With PBEsol + Boltzmann transport with a constant mean free path, we obtain for BaAu2Sn2 (P4/nmm, tetragonal) (r2SCAN structure) (remark: the same calculation in r2SCAN missed its lab check; so anisotropic that a polycrystal's value can lie far from the mean) a weak-field ordinary Hall coefficient at 295 K with the magnetic field along the a axis of 4.44 ×10⁻¹⁰ m³/C, a R_H (ordinary, B → 0, B ∥ c, T = 295 K, negative if electron-like) of -1.74 ×10⁻¹⁰ m³/C and an orientation-averaged normal Hall coefficient at 295 K (low field, negative for n-type conduction) of 2.38 ×10⁻¹⁰ m³/C.
With LAK + Boltzmann transport with a constant mean free path, we obtain for TaSn2 (Fddd, orthorhombic) (r2SCAN structure, axes a < b < c) (remark: the same calculation in r2SCAN missed its lab check) a weak-field ordinary Hall coefficient at 295 K with the magnetic field along the a axis of -4.67 ×10⁻¹⁰ m³/C, a low-field Hall coefficient R_0 for H ∥ b at T = 295 K of -0.853 ×10⁻¹⁰ m³/C, a R_H (ordinary, B → 0, B ∥ c, T = 295 K, negative if electron-like) of 1.31 ×10⁻¹⁰ m³/C and an orientation-averaged normal Hall coefficient at 295 K (low field, negative for n-type conduction) of -1.40 ×10⁻¹⁰ m³/C.
With HSE06 + Boltzmann transport with a constant mean free path, we obtain for LaMg2Pd (Cmcm, orthorhombic) (r2SCAN structure, axes a < c < b) (remark: the same calculation in r2SCAN missed its lab check; the mean Hall coefficient's sign depends on the scattering that is assumed; so anisotropic that a polycrystal's value can lie far from the mean) a weak-field ordinary Hall coefficient at 295 K with the magnetic field along the a axis of 10.4 ×10⁻¹⁰ m³/C, a low-field Hall coefficient R_0 for H ∥ b at T = 295 K of -1.32 ×10⁻¹⁰ m³/C, a R_H (ordinary, B → 0, B ∥ c, T = 295 K, negative if electron-like) of -3.15 ×10⁻¹⁰ m³/C and an orientation-averaged normal Hall coefficient at 295 K (low field, negative for n-type conduction) of 1.98 ×10⁻¹⁰ m³/C.
Calculations on LuNiGa4 (Cmcm, orthorhombic) (r2SCAN structure, axes a < c < b) with r²SCAN + Boltzmann transport with a constant mean free path (remark: this method missed its lab check; so anisotropic that a polycrystal's value can lie far from the mean) yield a weak-field ordinary Hall coefficient at 295 K with the magnetic field along the a axis of 1.39 ×10⁻¹⁰ m³/C, a low-field Hall coefficient R_0 for H ∥ b at T = 295 K of 3.18 ×10⁻¹⁰ m³/C, a R_H (ordinary, B → 0, B ∥ c, T = 295 K, negative if electron-like) of 2.51 ×10⁻¹⁰ m³/C and an orientation-averaged normal Hall coefficient at 295 K (low field, negative for n-type conduction) of 2.36 ×10⁻¹⁰ m³/C.
Calculations on SrTl (Pm-3m, cubic) with PBEsol + Boltzmann transport with electron-phonon scattering (remark: the same calculation in r2SCAN missed its lab check on Hall coefficients for a constant mean free path; the phonons aren't converged) yield an ordinary R_H (295 K, B → 0) of 1.39 ×10⁻¹⁰ m³/C and a phonon-limited Hall mobility μ_H at 295 K of 4.6 cm2/V·s.
With r²SCAN + spin-orbit coupling + Boltzmann transport with a constant mean free path, we obtain for cubic ZrPt3 (r2SCAN structure) (remark: the same calculation in r2SCAN missed its lab check; the mean Hall coefficient's sign depends on the scattering that is assumed) an ordinary R_H (295 K, B → 0) of -33.9 ×10⁻¹⁰ m³/C.
Calculations on La3TiSb5 (P63/mcm, hexagonal) (r2SCAN structure) with PBEsol + Boltzmann transport with a constant relaxation time (remark: the same calculation in r2SCAN missed its lab check on Hall coefficients for a constant mean free path; without dispersion, so weakly bound layers or chains may lie too far apart; the mean Hall coefficient's sign depends on the scattering that is assumed; so anisotropic that a polycrystal's value can lie far from the mean) yield a weak-field ordinary Hall coefficient at 295 K with the magnetic field along the a axis of 9.74 ×10⁻¹⁰ m³/C, a R_H (ordinary, B → 0, B ∥ c, T = 295 K, negative if electron-like) of -9.54 ×10⁻¹⁰ m³/C and an orientation-averaged normal Hall coefficient at 295 K (low field, negative for n-type conduction) of 3.31 ×10⁻¹⁰ m³/C.
With HSE06 + Boltzmann transport with a constant relaxation time, we obtain for Ni2In3 (P-3m1, trigonal) (r2SCAN structure) (remark: the same calculation in r2SCAN missed its lab check on Hall coefficients for a constant mean free path) a weak-field ordinary Hall coefficient at 295 K with the magnetic field along the a axis of 1.94 ×10⁻¹⁰ m³/C, a R_H (ordinary, B → 0, B ∥ c, T = 295 K, negative if electron-like) of 3.41 ×10⁻¹⁰ m³/C and an orientation-averaged normal Hall coefficient at 295 K (low field, negative for n-type conduction) of 2.43 ×10⁻¹⁰ m³/C.
Calculations on Li2AgSn2 (I41/amd, tetragonal) (r2SCAN structure) with r²SCAN + spin-orbit coupling + Boltzmann transport with a constant mean free path (remark: the same calculation in r2SCAN missed its lab check) yield a weak-field ordinary Hall coefficient at 295 K with the magnetic field along the a axis of 8.40 ×10⁻¹⁰ m³/C, a R_H (ordinary, B → 0, B ∥ c, T = 295 K, negative if electron-like) of 2.94 ×10⁻¹⁰ m³/C and an orientation-averaged normal Hall coefficient at 295 K (low field, negative for n-type conduction) of 6.58 ×10⁻¹⁰ m³/C.
Calculations on Y3WB7 (Cmcm) (r2SCAN structure, axes a < c < b) with PBEsol + Boltzmann transport with a constant relaxation time (remark: the same calculation in r2SCAN missed its lab check on Hall coefficients for a constant mean free path) yield a weak-field ordinary Hall coefficient at 295 K with the magnetic field along the a axis of -44.3 ×10⁻¹⁰ m³/C, a low-field Hall coefficient R_0 for H ∥ b at T = 295 K of -61.6 ×10⁻¹⁰ m³/C, a R_H (ordinary, B → 0, B ∥ c, T = 295 K, negative if electron-like) of -1.18 ×10⁻¹⁰ m³/C and an orientation-averaged normal Hall coefficient at 295 K (low field, negative for n-type conduction) of -35.7 ×10⁻¹⁰ m³/C.
Calculations on YCBr (C2/m, monoclinic) (r2SCAN structure, axes b < a < c) with PBEsol + Boltzmann transport with a constant mean free path (remark: the same calculation in r2SCAN missed its lab check; without dispersion, so weakly bound layers or chains may lie too far apart; so anisotropic that a polycrystal's value can lie far from the mean; numerically unsure, as it hardly conducts in one direction) yield an orientation-averaged normal Hall coefficient at 295 K (low field, negative for n-type conduction) of 3.42 ×10⁻¹⁰ m³/C.
With PBEsol + Boltzmann transport with a constant mean free path, we obtain for Ta5GeB2 (I4/mcm) (r2SCAN structure) (remark: the same calculation in r2SCAN missed its lab check) a weak-field ordinary Hall coefficient at 295 K with the magnetic field along the a axis of 4.69 ×10⁻¹⁰ m³/C, a R_H (ordinary, B → 0, B ∥ c, T = 295 K, negative if electron-like) of 4.17 ×10⁻¹⁰ m³/C and an orientation-averaged normal Hall coefficient at 295 K (low field, negative for n-type conduction) of 4.51 ×10⁻¹⁰ m³/C.
Calculations on HfNi2Si2 (I4/mmm, tetragonal) (r2SCAN structure) with HSE06 + Boltzmann transport with a constant mean free path (remark: the same calculation in r2SCAN missed its lab check) yield a weak-field ordinary Hall coefficient at 295 K with the magnetic field along the a axis of 1.10 ×10⁻¹⁰ m³/C, a R_H (ordinary, B → 0, B ∥ c, T = 295 K, negative if electron-like) of -0.105 ×10⁻¹⁰ m³/C and an orientation-averaged normal Hall coefficient at 295 K (low field, negative for n-type conduction) of 0.698 ×10⁻¹⁰ m³/C.
With HSE06 + Boltzmann transport with a constant mean free path, we obtain for C15 LaPt2 (Fd-3m) (r2SCAN structure) (remark: the same calculation in r2SCAN missed its lab check) an ordinary R_H (295 K, B → 0) of 20.6 ×10⁻¹⁰ m³/C.
With r²SCAN + Boltzmann transport with a constant relaxation time, we obtain for D019 Al3Y (P63/mmc, hexagonal) (r2SCAN structure) (remark: this method missed its lab check on Hall coefficients for a constant mean free path; so anisotropic that a polycrystal's value can lie far from the mean) a weak-field ordinary Hall coefficient at 295 K with the magnetic field along the a axis of 4.20 ×10⁻¹⁰ m³/C, a R_H (ordinary, B → 0, B ∥ c, T = 295 K, negative if electron-like) of 2.19 ×10⁻¹⁰ m³/C and an orientation-averaged normal Hall coefficient at 295 K (low field, negative for n-type conduction) of 3.53 ×10⁻¹⁰ m³/C.
With LAK + Boltzmann transport with a constant mean free path, we obtain for indium triphosphide (R-3m, rhombohedral) (r2SCAN structure) (remark: the same calculation in r2SCAN missed its lab check; its Fermi surface is small, so slight doping could change this greatly; the mean Hall coefficient's sign depends on the scattering that is assumed) a weak-field ordinary Hall coefficient at 295 K with the magnetic field along the a axis of 18.6 ×10⁻¹⁰ m³/C, a R_H (ordinary, B → 0, B ∥ c, T = 295 K, negative if electron-like) of -8.07 ×10⁻¹⁰ m³/C and an orientation-averaged normal Hall coefficient at 295 K (low field, negative for n-type conduction) of 9.71 ×10⁻¹⁰ m³/C.